Simulation summary

formula & symmetry & case & method & remark & result \\
\hline
CaPd12 & P6/mmm & Cd substituting for Pd (15-fold site), 2.78% Cd & HSEsol & - & N(E) within ~0.4 eV of E$_F$ 0.794 states/eV per atom \\
ScAu$_2$AgGa$_2$ & P$\bar{3}$m1, No. 164 & Hf$_\text{Sc}$, 1 of 6 replaced & r2SCAN-L & - & N(E) within ~0.4 eV of E$_F$ 0.460 states/eV per atom \\
HfTiV2O8 & Imm2 & neutral O vacancy (site 4 of 4), 36-atom cell & GGA-PBEsol & - & N(E) within ~0.4 eV of E$_F$ 0.338 states/eV per atom; spin polarisation of the electronic states near the Fermi level 90.35 %; total magnetization of the cell 8 Bohr magnetons; maximum local spin moment 1.123 Bohr magnetons \\
Sn$_2$SSe$_2$Te & Imm2, No. 44 & Sb$_\text{Sn}$ (next to 1 S, 3 Se and 2 Te), 1 of 12 replaced & MS1 & - & N(E) within ~0.4 eV of E$_F$ 0.177 states/eV per atom \\
NiAs-type TiSe & P63/mmc & - & OFR2 & - & N(E) within ~0.4 eV of E$_F$ 0.699 states/eV per atom \\
Hf$_4$TaC$_5$ & R$\bar{3}$m, No. 166 & - & revTPSS & - & N(E) within ~0.4 eV of E$_F$ 0.200 states/eV per atom \\
MgPtCu$_4$ & F$\bar{4}$3m, No. 216 & Ag$_\text{Mg}$, 1 of 4 replaced & rev-vdW-DF2 & - & N(E) within ~0.4 eV of E$_F$ 0.351 states/eV per atom \\
Sn$_2$AsTe & P$\bar{3}$m1, No. 164 & V$_\text{Sn}^{0}$ (next to 6 Te), 36 atoms/cell & r2SCAN+SOC & - & N(E) within ~0.4 eV of E$_F$ 0.426 states/eV per atom \\
BaNi2Ge & R-3m & Ag substituting for Ni, 1 in 16 & HSE & - & N(E) within ~0.4 eV of E$_F$ 0.497 states/eV per atom \\
tungsten monoboride & C2/c, No. 15 & Pb$_\text{W}$, 1 of 14 replaced & GAM & - & N(E) within ~0.4 eV of E$_F$ 0.401 states/eV per atom \\
Pt$_6$AgSn & P4/mmm, No. 123 & Li$_\text{Ag}$, 1 of 4 replaced & HSE & - & N(E) within ~0.4 eV of E$_F$ 0.637 states/eV per atom \\
Sc$_2$IrCo & Fm$\bar{3}$m, No. 225 & V$_\text{Sc}^{0}$, 32 atoms/cell & r2SCAN+rVV10 & - & N(E) within ~0.4 eV of E$_F$ 0.532 states/eV per atom; spin polarisation of the electronic states near the Fermi level -36.45 %; maximum local spin moment 1.350 Bohr magnetons \\
TiVW$_4$N$_6$ & Pm, No. 6 & - & r2SCAN+rVV10 & - & N(E) within ~0.4 eV of E$_F$ 0.422 states/eV per atom \\
TaPtSSe$_3$ & P3m1, No. 156 & - & r2SCAN+rVV10 & - & N(E) within ~0.4 eV of E$_F$ 0.306 states/eV per atom \\
Zr2V3Ir & R-3m & - & r2SCAN+SOC & doubtful: the average over energy may be far from the value at the Fermi level itself, and can even change the other way & N(E) within ~0.4 eV of E$_F$ 0.775 states/eV per atom \\
Zr$_3$TaN$_2$ & Cmcm, No. 63 & - & GGA-PBEsol & - & N(E) within ~0.4 eV of E$_F$ 0.441 states/eV per atom \\